Simulation summary

Crystal; Symmetry; System; Functional; Remark; Result
ZnPb₃S₄; Pm3̄m; -; WC; -; electronic density of states near the Fermi level (within about 0.4 eV) 0.189 states/eV per atom
Pb₂CdO₂I₂; -; N-on-O substitution in a sheet, on 1 of 10 sublattice sites; r2SCAN; -; CBM depth below vacuum 5.05 eV
Ti₃CoZn₂; P4/mmm; Ni-on-Co substitution, on 1 of 4 sublattice sites; PBEsol; -; substitution energy 0.05 eV
TaWMo2C4; P3m1; -; HSE06; -; electronic density of states near the Fermi level (within about 0.2 eV) 0.256 states/eV per atom
H₄CoO₂Br₂; C2/m; neutral H vacancy, supercell of 27 atoms; r2SCAN; -; "total spin moment per cell 10 Bohr magnetons; maximum local spin moment 2.861 Bohr magnetons"
Ga₃Al₅As₄Sb₄; R3m; -; r2SCAN; -; "a-axis lattice constant 4.188 Å; unit-cell edge length c 82.21 Å"
MgMnSn; P4/nmm; Cd-on-Mg substitution, on 1 of 8 sublattice sites; GAM; -; "electronic density of states near the Fermi level (within about 0.4 eV) 0.571 states/eV per atom; DOS spin polarization near E_F -39.60 %; total spin moment per cell 30.28 Bohr magnetons; maximum local spin moment 3.808 Bohr magnetons"
Ir₄Rh; C2/m; Ag-on-Rh substitution, on 1 of 6 sublattice sites; PBEsol; -; substitution energy 1.53 eV
Zr₈N₃O₂(110) surface; C2/m; 5.5 Å slab; r2SCAN; -; work function φ 3.19 eV
Ge₃C₂(110) surface; Imm2; 4.9 Å slab; r2SCAN; -; "average distance from each atom to its closest neighbor 1.994 Å; film thickness measured between the outermost atomic centers 5.135 Å; minimum atomic pair distance r_min 1.928 Å"
Ni2AuSn4; R-3m; (10-11) surface, 3.6 Å film; SG4; -; work function φ 4.11 eV
KLi₂Sb; -; (010)-oriented slab, slab thickness of about 14 Å, surface indexed in the ordered cell; WC; -; CBM depth below vacuum 1.99 eV
LaYCu2S2Te2; Pc; -; PBEsol; -; ΔH_f -1.27 eV per atom
Sc₄As₃Te; Cmmm; Lu-on-Sc substitution (next to 5 As and 1 Te), on 1 of 16 sublattice sites; HSE06; -; electronic density of states near the Fermi level (within about 0.4 eV) 0.235 states/eV per atom
Ga₃BP₄; Pmm2; -; PET-OMAD-S (machine-learned potential); -; "Hill shear modulus 56.76 GPa; Young's modulus E in the Hill approximation 141.4 GPa; Poisson's ratio (Voigt–Reuss–Hill average) 0.246; H_V (empirical estimate) 8.571 GPa; longitudinal sound speed in the polycrystalline material 6.442 km/s; transverse elastic wave velocity in the polycrystal 3.741 km/s"
La2Pd2Sn; P4/mbm; (100) surface, 15.6 Å film; HSE06; -; calculated energy gap 0.00 eV
MgPt₇; Fm3̄m; Pd-on-Pt substitution (next to 12 Pt), on 1 of 28 sublattice sites; r2SCAN+SOC; doubtful: it includes the strain energy of another functional's geometry; substitution energy 0.03 eV
HfGeO₄; P4/nbm; Sc-on-Hf substitution, on 1 of 8 sublattice sites; PBEsol; -; substitution energy 2.47 eV
wolframite-type ScTaO₄; P2/c; vanadium-on-Sc substitution, on 1 of 4 sublattice sites; HLE17; -; "total spin moment per cell 1.996 Bohr magnetons; maximum local spin moment 1.923 Bohr magnetons"
Pd₂Au₅Zn; Pbam; Ga-on-Au substitution (site 3 of 3), on 1 of 20 sublattice sites; HSE06; -; electronic density of states near the Fermi level (within about 0.4 eV) 0.200 states/eV per atom
LiTi₃O₆; R3; neutral Li vacancy, supercell of 40 atoms; r2SCAN; -; "mean radial displacement of the defect's first coordination shell (positive outward) 0.070 Å; maximum change in position of a host atom 0.085 Å"
scotlandite (PbSO₃); -; (010) facet, 8.0 Å slab; PBEsol; -; surface energy 0.43 J m⁻²
Ag₃Br₂Cl₂(110) surface; P1̄; 9.2 Å slab; PBEsol; -; electronic density of states near the Fermi level (within about 0.2 eV) 0.336 states/eV per atom
Mg₂ZnO₃; -; (001)-oriented slab, ≈13-Å-thick layer, film plane {100} in the underlying cubic frame; r2SCAN; -; calculated direct band gap 3.223 eV